Computed values

pair of neutral P and Fe atoms in vacuum, positive sign corresponds to δ+ on Fe, lowest electronic state obtained; scalar-relativistic r2SCAN; dipole moment (0.5 Å apart): 0.26 D; dipole moment (0.6 Å apart): 3.64 D; dipole moment (0.7 Å apart): 2.77 D; dipole moment (0.8 Å apart): 2.98 D; dipole moment (0.9 Å apart): 3.10 D; dipole moment (1 Å apart): 2.18 D
HfO2:Ni (Pca2₁, 3.12% cation-site substitution, 1.56% of O sites vacant for charge balance), at zero stress, one Hf31NiO63 SQS realization, spatially uniform switching, roles of polar and spacer layers exchanged; LDA (remark: not checked against measurements); energy of the reversed state relative to the start, with the dopants left in place: 24.1 meV per formula unit; spontaneous polarization (half the charge switched along c): 53.1 μC/cm²
RhCp(CO)2 adsorbed on Rh(111) precovered with 5.7 CO per nm², in-plane cell area 1.57 nm²; rev-vdW-DF2 (remark: this method missed its lab check on clean surfaces); adsorption energy (negative if bound): -3.38 eV
heterostructure of SiO2 on 4H-SiC with (11-20) substrate orientation, O atom (bonded to 2 Si at 1.61 to 1.62 Å with an angle of 130°; 4.1 Å into the amorphous SiO2 from the interface) in a stack; HSE06 (remark: one small model of the interface); intrinsic-atomic-orbital (IAO) charge of O (ground state): -0.93 e